* monoclinic ordered SnS$_{1.5}$Se$_{0.5}$ (Cm), 2D form, layer number N = 1: PBEsol+D3 (remark: doubtful) electron affinity χ 5.28 eV
* Zr2Ti2VN5 (R-3m), Na substituting for Zr, 1 in 8: HSE06 (remark: doubtful: the cells may differ in a second way, such as a distortion that only some of them made, so their differences needn't come from the stated change) DOS within ~0.4 eV of E$_{F}$ 0.291 states/eV per atom
* triclinic Sn$_{7}$GaSi$_{6}$Ge$_{10}$ (P1), dopant pair: middle: r2SCAN (remark: doubtful) DOS within ~0.4 eV of E$_{F}$ 0.109 states/eV per atom, binding energy E$_{b}$ of the defect pair (negative for attraction) 0.179 eV
* two-layer pseudowollastonite (calcium metasilicate): DD-PBE0 calculated largest eigenvalue gap in the neighborhood of the Fermi level 8.453 eV, calculated highest occupied to lowest unoccupied eigenvalue gap 8.453 eV